Calculated properties

| Compound | Symmetry | Case | Functional | Total magnetic moment per atom [μ_B/atom] |
|---|---|---|---|---|
| Gd₂AgZn | P4/mmm | +2% biaxial strain parallel to (001) | optB88-vdW+U+SOC | 3.70 |
| V2CoNi2Si4 | P3m1 | - | SCAN | 0.16 |
| NdMgPO | R-3m | - | HLE16 | 0.75 |
| Ru₄NiRh₃Co₆ | Pm | - | GGA-PBEsol | 0.81 |
| Mo₅Co | Cmmm | - | GGA-PBEsol | 0.30 |
| NpCuAsO | P4/nmm | - | DFT-LDA | 0.77 |
| Pt3Ni4Cu | I4/mmm | at 5 GPa | HSE06 hybrid DFT | 0.52 |
| Hf₅Mn₄Cu | P4/mmm | ε_[110] = -2.4%, uniaxial | r2SCAN meta-GGA | 0.23 |